ordered Hf0.5Zr0.5O2 (space group #7), Mg(Hf)–H(i) center, polar orthorhombic phase, Hf and Zr in alternate (001) planes, charge 0, spin 1/2, about C1 symmetry, nucleus: O with 2 Hf at 2.02 to 2.22 Å and 1 Zr at 2.17 Å, 2.59 Å from the atom with the most spin
functional: r²SCAN on HSE06 geometries
remark: this charge is never the stable one
nuclear quadrupole coupling constant of ¹⁷O: 1.77 MHz
site spin magnetisation (Voronoi-cell integration): 0.092 electrons

monoclinic zirconia, N(O)–Ti(Zr) center, charge +2, spin 1/2, on the O site with 3 Zr at a mean 2.09 Å, about C1 symmetry, nucleus: O with 1 N at 1.36 Å, 2 Zr at 2.26 to 2.28 Å and 1 Ti at 2.28 Å, 1.36 Å from the atom with the most spin
functional: r²SCAN on HSE06 geometries
nuclear quadrupole coupling constant of ¹⁷O: -11.1 MHz
site spin magnetisation (Voronoi-cell integration): 0.121 electrons